Computed values

## In₀.₅Ga₀.₅As(110) (clean surface), O atom (bonded to 2 H, and to Ga of the surface) of intact adsorbed H2O, adsorbed at a surface density of 0.69 × 10¹⁴ per cm²
r2SCAN+rVV10 results
remark: the alloy is an ordered stand-in
shortest bond length O-H: 0.97 Å
longest bond length O-H: 0.98 Å
bond length O-Ga (to the surface): 2.14 Å
height above the adsorbate-free surface's top heavy atom: 0.9 Å